r2SCAN+rVV10 gives a Pca2_1 Hf$_{0.5}$Zr$_{0.5}$O$_{2}$ (101) slab in vacuum (8 cation layers) (polar c axis, alternating Hf and Zr planes, 1×2 supercell, 1 F⁻ adsorbed on the positive surface and 1 O replaced by F on the negative surface per 74 Å² cell) (remark: not checked against measurements) a mean metal–ligand bond distance ⟨d⟩ in metal layer 1 numbered from the positive polar face of 2.071 angstrom, a mean metal–ligand bond distance ⟨d⟩ in metal layer 2 numbered from the positive polar face of 2.125 angstrom, a mean metal–ligand bond distance ⟨d⟩ in metal layer 3 numbered from the positive polar face of 2.136 angstrom, a mean metal–ligand bond distance ⟨d⟩ in metal layer 4 numbered from the positive polar face of 2.136 angstrom, a mean metal–ligand bond distance ⟨d⟩ in metal layer 5 numbered from the positive polar face of 2.134 angstrom and a mean metal–ligand bond distance ⟨d⟩ in metal layer 6 numbered from the positive polar face of 2.138 angstrom.